{"compound": "L21 Co2MnGa", "system": "Ti substitutional on Co, 1 in 16", "method": "r2SCAN", "density of states within about 0.4 eV of the Fermi level [states/eV per atom]": 0.715, "spin polarisation near the Fermi level [%]": 1.71, "net spin moment of the cell [μB]": 36.54, "largest spin moment on one atom [μB]": 3.116}
{"compound": "Mg3Pt2Au", "space_group": "P4/mmm", "method": "rev-vdW-DF2", "density of states within about 0.4 eV of the Fermi level [states/eV per atom]": 0.259}
{"compound": "Pd6Ag5Bi", "space_group": "Cmmm", "method": "r2SCAN", "density of states within about 0.4 eV of the Fermi level [states/eV per atom]": 0.306}
{"compound": "Mg4Al7Ge", "space_group": "C2", "system": "close pair", "method": "r2SCAN", "density of states within about 0.4 eV of the Fermi level [states/eV per atom]": 0.403}
{"compound": "Mg3RhPt2", "space_group": "P-3m1", "system": "neutral Pt-on-Mg antisite defect (next to 7 Pt and 1 Rh), 48-atom cell", "method": "HSE06", "density of states within about 0.4 eV of the Fermi level [states/eV per atom]": 0.213}
{"compound": "Ta3MoSi2C6", "space_group": "P3m1", "system": "neutral missing Ta atom (site 1 of 3), 48-atom cell", "method": "r2SCAN", "density of states within about 0.4 eV of the Fermi level [states/eV per atom]": 0.379}
{"compound": "Sr6RhPt", "space_group": "P-31c", "method": "HLE17", "density of states within about 0.4 eV of the Fermi level [states/eV per atom]": 0.654}
{"compound": "GaGeSb", "space_group": "R-3m", "method": "r2SCAN+SOC", "density of states within about 0.4 eV of the Fermi level [states/eV per atom]": 0.090}
{"compound": "NbRhPtZn", "space_group": "I-4m2", "system": "neutral Rh-on-Zn antisite, 32-atom cell", "method": "r2SCAN+SOC", "density of states within about 0.4 eV of the Fermi level [states/eV per atom]": 0.414}
{"compound": "CsCl-type LaIn", "method": "BEEF-vdW", "density of states within about 0.4 eV of the Fermi level [states/eV per atom]": 0.821}
{"compound": "ordered Sn0.6Ge0.1Si0.3", "space_group": "P1", "system": "neutral missing Si atom (next to 1 Ge and 3 Si), 30-atom cell", "method": "LDA", "remark": "doubtful: a label or description may not fit the structure that was computed", "density of states within about 0.4 eV of the Fermi level [states/eV per atom]": 0.265}
{"compound": "Nb3WSeTe7", "space_group": "Cm", "system": "Ta substitutional on Nb (site 2 of 3), 1 in 9", "method": "rVV10", "density of states within about 0.4 eV of the Fermi level [states/eV per atom]": 0.651}
{"compound": "HfZrV4", "space_group": "F-43m", "system": "neutral V vacancy, 24-atom cell", "method": "PBEsol", "density of states within about 0.4 eV of the Fermi level [states/eV per atom]": 1.642}
{"compound": "Mg2Sc3Ni3", "space_group": "P63/mcm", "system": "neutral missing Mg atom, 32-atom cell", "method": "PBEsol", "density of states within about 0.4 eV of the Fermi level [states/eV per atom]": 0.797}
{"compound": "Nb3Si2", "space_group": "P4/mbm", "system": "Zr substitutional on Nb (6-fold site), 1 in 18", "method": "r2SCAN", "density of states within about 0.4 eV of the Fermi level [states/eV per atom]": 0.526}
{"compound": "LaPdGa", "space_group": "P-6m2", "method": "r2SCAN", "density of states within about 0.4 eV of the Fermi level [states/eV per atom]": 0.709}
{"compound": "Fe4CoAl", "space_group": "P4/mmm", "system": "neutral Fe-on-Al antisite defect, 24-atom cell", "method": "r2SCAN+rVV10", "density of states within about 0.4 eV of the Fermi level [states/eV per atom]": 0.561, "spin polarisation near the Fermi level [%]": -44.99, "net spin moment of the cell [μB]": 51.57, "largest spin moment on one atom [μB]": 2.922}
{"compound": "Sc4CoAl3", "space_group": "P4/mmm", "system": "Ru substitutional on Co, 1 in 4", "method": "vdW-DF2", "density of states within about 0.4 eV of the Fermi level [states/eV per atom]": 0.499, "spin polarisation near the Fermi level [%]": 9.79, "net spin moment of the cell [μB]": 1.869, "largest spin moment on one atom [μB]": 0.906}
{"compound": "CrCo2GaC", "space_group": "P4/mmm", "system": "neutral Ga-on-Co antisite, 30-atom cell", "method": "r2SCAN", "density of states within about 0.4 eV of the Fermi level [states/eV per atom]": 0.520, "spin polarisation near the Fermi level [%]": -30.20, "net spin moment of the cell [μB]": 18.86, "largest spin moment on one atom [μB]": 1.675}
{"compound": "Ti8C4N", "space_group": "R-3m", "system": "W substitutional on Ti (4-fold site), 1 in 16", "method": "BEEF-vdW", "density of states within about 0.4 eV of the Fermi level [states/eV per atom]": 0.477}
{"compound": "Pt2ZnGa2", "space_group": "P-3m1", "system": "Ag substitutional on Zn, 1 in 6", "method": "HSE12s", "density of states within about 0.4 eV of the Fermi level [states/eV per atom]": 0.277}
{"compound": "Zr2Cu2Zn", "space_group": "P4/mbm", "system": "neutral missing Zn atom, 30-atom cell", "method": "LDA", "density of states within about 0.4 eV of the Fermi level [states/eV per atom]": 0.989}
{"compound": "Ti3NSe", "space_group": "Cmcm", "system": "S substituting for Se, 1 in 6", "method": "r2SCAN+SOC", "density of states within about 0.4 eV of the Fermi level [states/eV per atom]": 0.586}
{"compound": "Al27Cu2Ni16", "space_group": "R3m", "system": "far pair", "method": "LDA", "density of states within about 0.4 eV of the Fermi level [states/eV per atom]": 0.257}
{"compound": "ordered Ta0.8Nb0.2N", "space_group": "Cm", "method": "AM05", "density of states within about 0.4 eV of the Fermi level [states/eV per atom]": 0.089}
{"compound": "Mg2Ni3As", "space_group": "R-3m", "system": "Mn substituting for Ni, 1 in 12", "method": "AM05", "density of states within about 0.4 eV of the Fermi level [states/eV per atom]": 0.516, "spin polarisation near the Fermi level [%]": -2.79, "net spin moment of the cell [μB]": 2.534, "largest spin moment on one atom [μB]": 2.741}
{"compound": "Zr5C2N3", "space_group": "I4/mmm", "system": "neutral missing N atom (site 2 of 2), 50-atom cell", "method": "r2SCAN+rVV10", "density of states within about 0.4 eV of the Fermi level [states/eV per atom]": 0.273}
{"compound": "SrCa2Pd2", "space_group": "P4/mbm", "system": "neutral missing Pd atom, 30-atom cell", "method": "HSE06", "density of states within about 0.4 eV of the Fermi level [states/eV per atom]": 0.409}
{"compound": "NiAl6", "space_group": "R-3", "method": "r2SCAN", "density of states within about 0.4 eV of the Fermi level [states/eV per atom]": 0.354}
{"compound": "Ta3W2Mo2P7", "space_group": "P3m1", "system": "neutral interstitial B atom, 42-atom cell", "method": "PBEsol", "density of states within about 0.4 eV of the Fermi level [states/eV per atom]": 0.380}
{"compound": "C15 TaCo2", "space_group": "Fd-3m", "system": "Ti substituting for Co, 25% Ti", "method": "PBEsol", "density of states within about 0.4 eV of the Fermi level [states/eV per atom]": 1.155, "net spin moment of the cell [μB]": 0.001, "largest spin moment on one atom [μB]": 0.000}
{"compound": "Ta2W2S7Te", "space_group": "P3m1", "method": "HSE06+D3(BJ)", "density of states within about 0.4 eV of the Fermi level [states/eV per atom]": 0.295}